Calculated properties

Calculations on a Cl atom (bonded to Ta; Cl-Ta 2.35 Å) of intact adsorbed TaCl5 on InGaZnO4 (amorphous, 6.9 surface OH per nm²) (θ = 0.86 nm⁻²) with r2SCAN ΔSCF on r2SCAN+rVV10 geometries (remark: not checked against measurements; one small patch, and a learned potential made the glass; the surface is metastable, as it has a lower form; at best metastable, as a reacted form is lower; a bond of the surface opens) yield a core-level Cl 2p3/2 binding-energy shift (relative to Cl bonded to Ta in gaseous TaCl5, a mean over 5 such atoms) of -2.99 eV, an initial-state part of the Cl 2p3/2 shift (relative to Cl bonded to Ta in gaseous TaCl5, a mean over 5 such atoms) of -2.06 eV and a final-state (screening) part of the Cl 2p3/2 shift (relative to Cl bonded to Ta in gaseous TaCl5, a mean over 5 such atoms) of -0.93 eV.
Calculations on an adlayer of acac on Al/Cu-terminated θ-CuAl2(101) (1.88 nm² cell, acac: acetylacetonate) with RPBE//rev-vdW-DF2 (remark: not checked against measurements; the surface itself rearranges) yield a mean formation energy per adsorbate (4.3 per nm², against CH4(g), H2O(g) and H2(g)) of 6.46 eV.
Calculations on V_O defect in the interface region of a-SiO2 on a-InGaZnO4 (at a depth of 1.5 Å in amorphous SiO2 from interface 2) with hybrid DFT (HSE06) (remark: one site in one model; one charge is only metastable; includes a wider rearrangement of the stack; the carrier is trapped on other atoms nearby; this method missed its lab check) yield a transition level above valence band of amorphous InGaZnO4 (+1/0) of 2.90 eV.
With DFT (r2SCAN), we obtain for polar Pca2₁ HfO2 containing Al on 12.5% of cation sites together with compensating O-site vacancies on 3.12% of O sites (ε = 0% (biaxial), (001) film, Hf28Al4O62 SQS supercell, uniform P reversal, spacer and polar layers trading places) (remark: not checked against measurements; a more distorted form of the stress-free polar phase is lower) a switching barrier of 13.4 meV per formula unit, an energy of the reversed state relative to the start, with the dopants left in place of -19.4 meV per formula unit and a spontaneous polarization (half the charge switched along c) of 27.9 μC/cm².
With HISS, we obtain for the F_i-Sc_Ga complex in wurtzite GaN (total spin moment of 1 μB in the 0 charge state and 0 μB in the -1 charge state) (remark: one charge is never the lowest (negative U); this method missed its lab check) a transition level above valence band (0/-1) of 0.92 eV and a transition level below conduction band (0/-1) of 3.14 eV.
Calculations on La on Hf's site next to W on Hf's site in monoclinic HfO2 in P21/c (charge +2, spin 1/2, about C1 symmetry, nucleus: Hf with 7 O at 2.01 to 2.24 Å, 2.22 Å from the atom with the most spin) with DD-PBE0 on HSE06 geometries yield a net spin on the atom (in its Voronoi cell) of -0.005 electrons.
Calculations on a freestanding 1.16 nm (101) film of tetragonal HfAl3 in I4/mmm (D0₂₂ structure, 13 atomic layers, Al-terminated on both faces with the cut 0.90 Å above the next Al layer, 300 K, current along [1-1-1]) with RPBE on rescaled r2SCAN geometries (remark: not checked against measurements; partly reconstructed from the ideal cut) yield a ballistic conductance per width (Fermi level shifted by -0.2 eV) of 6.87 G₀/nm, a ballistic conductance per width (Fermi level shifted by -0.1 eV) of 6.24 G₀/nm, a ballistic conductance per width (Fermi level shifted by +0.1 eV) of 4.25 G₀/nm and a ballistic conductance per width (Fermi level shifted by +0.2 eV) of 3.56 G₀/nm.
Calculations on an O atom (of a hydroxyl; neighbours Zn at 1.96 Å (which has 4 O), Zn at 2.02 Å (4 O), Zn at 2.27 Å (4 O); H at 0.990 Å; 0.99 Å from the defect) at interstitial H (charge +1; as a hydroxyl; nearest metals Zn at 2.3 Å, Zn at 2.5 Å, Ga at 2.6 Å, Zn at 2.8 Å and Ga at 2.9 Å) in a-GaZnO (Ga:Zn = 1:2) (broadening of 1 eV, energy axis shifted so the ZnO peak matches experiment) with r2SCAN with half a core hole (remark: not checked against measurements; a learned potential made the glass; includes a lasting rearrangement of the glass) yield a peak cross-section of the O K-edge absorption (the only peak) of 1.58 Mb.
Calculations on the pre-reaction complex of the gas-phase protolysis MoCl2F2 + HF → MoClF3 + HCl (in the S = 1 spin state) with PW6B95-D3(BJ)//ωB97X-D3(BJ) (remark: not checked against measurements) yield an enthalpy at 298 K relative to the separated reactants of -33.6 kJ/mol.
Calculations on the Ti_i defect in triclinic Ge4SeS3 in P-1 (atomically ordered alloy) with DD-RSH-CAM (remark: this charge state isn't settled) yield a distance from the Ti atom to its nearest neighbour, S (charge +3) of 2.38 Å, a distance from the Ti atom to its nearest neighbour, S (charge +1) of 2.39 Å, a distance from the Ti atom to its nearest neighbour, S (charge -1) of 2.40 Å and a distance from the Ti atom to its nearest neighbour, S (charge -2) of 2.53 Å.
With DFT (r2SCAN), we obtain for the O_N defect in sinoite (Si2N2O) (total spin moment of 1 μB in the -2 charge state and 0 μB in the -3 charge state) (remark: one charge is never the lowest (negative U); one vibration describes it poorly; such barriers missed their lab check, and real ones can be far lower) a classical capture barrier from the configuration-coordinate curves (electron capture at charge -2) of 0.36 eV, a Marcus capture barrier (electron capture at charge -2) of 0.24 eV and a Marcus capture barrier (hole capture at charge -3) of 2.41 eV.
Calculations on a bilayer of GaSe-type In2SeTe (Se-In-In-Te from the bottom) in AbbA BaaB stacking (sites lettered from the bottom, anions in capitals) with HSE06 on r2SCAN+rVV10 geometries (remark: not checked against measurements) yield a valence band maximum relative to the vacuum above (at 0.15 of the way from Γ to K) of -5.571 eV, a share of the valence band maximum on layer 1 from the bottom of 60 %, a share of the valence band maximum on layer 2 from the bottom of 40 %, a conduction band minimum relative to the vacuum above (at Γ) of -4.030 eV, a share of the conduction band minimum on layer 1 from the bottom of 36 % and a share of the conduction band minimum on layer 2 from the bottom of 64 %.
With HSE06 at r2SCAN's lattice, we obtain for the V_Te-N_Te complex in cubic ZnTe in F-43m (charge +1, Cs symmetry, local vibrational mode: the highest of 6 found about its light atoms, mainly a stretch of Zn-N) (remark: the structure may be metastable in r2SCAN; further local modes may be missing) a harmonic wavenumber (64-site cell, one k-point) of 581 cm-1.
With r2SCAN+rVV10, we obtain for parallel-stacked bilayer CdI2 in the AbC BcA configuration (site order: bottom to top, uppercase = anion) an interlayer spacing between the facing atomic planes of 3.509 Å, an interlayer shear mode of rigid layers of 11.0 cm-1 and an interlayer breathing mode of rigid layers of 22.0 cm-1.
Calculations on F at a vacancy trap on the C sublattice of hexagonal WC in P-6m2 (6 W and 8 C around the fluorine atom) with DFT (r2SCAN) yield a Bader charge of F of -0.79 e and a Bader volume of F of 8.0 Å³.
Calculations on the band of the S-H stretch of hydrogen-bonded SH2 bonded to Zn (one mode per cell) at the reacting site before the step S-H* + SiMe3(NMe2) → S-SiMe3* + HNMe2 on zinc-blende ZnS(110), with one H2S for each top Zn, a third of them split into SH and H (1.2 nm² cell) with DFT (PBEsol) (remark: not checked against measurements; rough, from few k-points) yield an infrared intensity (per cell, summed over both in-plane directions) of 1900 km/mol.
With r2SCAN molecular dynamics, we obtain for the recoil ejection of AlBr2 from the surface of aluminum (111) (clean starting surface, added bromine coverage 7.3 nm⁻²) (centre-of-mass kick of 3.434 eV on AlBr2 along the outward normal, anchored by 2 Al-Br bonds, Al 1.27 Å under the highest atom, 0.83 nm² cell, 0 K, one trajectory, fragment defined as the kicked atoms plus attached ligands, excluding any that came off) a kinetic energy of the departing fragment along the normal (at 31.23 fs) of 2.70 eV, a kinetic energy of the departing fragment along the normal (at 62.4 fs) of 1.61 eV and a kinetic energy of the departing fragment along the normal (at 113.05 fs) of 0.41 eV.
Calculations on the splitting of surface-bound Ni(CH2CHCH2)2 into adsorbed Ni(CH2CHCH2)(CH2CCH2) and one hydrogen adatom on the silicon-terminated (111) face of NiSi2 precovered with 15.6 nickel atoms per square nanometer (surface cell area 1.15 nm²) with optB88-vdW//rev-vdW-DF2 (remark: the same calculation in rev-vdW-DF2 missed its lab check on clean surfaces' barriers; an adsorbed state may be short-lived) yield an activation barrier from the adsorbed reactant of 0.95 eV.
Calculations on the reaction Te-O + NH3 → Te-NH2 + H-O of one molecule with one Te-O bond in vitreous TeO2 (transition structure for scission of a representative 1.99 Å bond in a 126° Te–O–Te bridge, target Te bound to 4 O, departing O to 2 Te) with r2SCAN+rVV10 (remark: a learned potential made the glass; a higher saddle may lie on the way) yield an imaginary wavenumber with the rest of the glass held still of 272 cm-1, a distance from the attacked Te to the leaving O of 3.33 Å, a distance from the attacked Te to the molecule's N of 2.02 Å, a distance from the molecule's N to the transferred H of 1.32 Å and a distance from the leaving O to the transferred H of 1.16 Å.
With hybrid DFT (HSE06), we obtain for the oxygen vacancy with an added hydrogen atom near the interface of SiO2 deposited on the polar faces of GaN (a-SiO2/GaN(0001) Ga-face, interface 1, 2.5 Å into the a-SiO2) (remark: one site in one model; the passivant doesn't stay bonded at the defect; not checked against measurements) a binding energy (positive if bound) relative to interstitial H 3.9 Å into the amorphous SiO2 (Fermi level at the CBM of GaN) of 0.87 eV.
Calculations on the F_O-F_O complex in cubic Y2O3 (charge +1, spin 1/2, about C1 symmetry, nucleus: Y with 5 O at 2.21 to 2.35 Å and 1 F at 2.49 Å, 4.07 Å from the atom with the most spin, mean of 2 alike) with DD-PBE0 on HSE06 geometries (remark: hardly checked against measurements for such a metal; this charge is never the stable one; the orbital term is left out, and may be large; the isotropic part lacks core polarization) yield an isotropic ⁸⁹Y hyperfine coupling a of -30.7 MHz and an axial ⁸⁹Y hyperfine coupling b (A∥ = a + 2b) of -3.28 MHz.
Calculations on MgCp2 adsorbed on hydroxylated β-Ga2O3(010), with 5.8 terminal OH and 5.8 bridging OH per nm² (molecular adsorption, coverage 0.73 nm⁻²) with ωB97M-V//r2SCAN+rVV10 (remark: not checked against measurements; partly dissociated, with a bond stretched by over 18%) yield an adsorption energy (negative if bound) of -1.71 eV.
With r2SCAN+rVV10, we obtain for the reaction Si-OH + HBr → Si-Br + H2O of one molecule with one Si-OH bond in amorphous SiO2 with one OH group to six Si (modelled as Si36O75H6) (at one 1.61 Å bond picked for a low transition state, with the attacked Si bonded to 4 O, and the leaving O to 1 H and 1 Si at an angle of 125° to the bond, before the molecule comes) (remark: the glass is a bond-switching model) a Bader charge of the attacked Si of 3.27 e and a Bader charge of the leaving O of -1.47 e.
With HISS, we obtain for the V_Ga-Te_As complex in zinc-blende GaAs in F-43m (total spin moment of 2 μB in the 0 charge state and 1 μB in the -1 charge state) (remark: such values missed their lab check) a vertical emission energy if radiative (electron capture at charge 0) of 1.02 eV, a vertical photoionization energy (electron release from charge -1) of 1.46 eV, a vertical emission energy if radiative (hole capture at charge -1) of 0.25 eV and a vertical photoionization energy (hole release from charge 0) of 0.69 eV.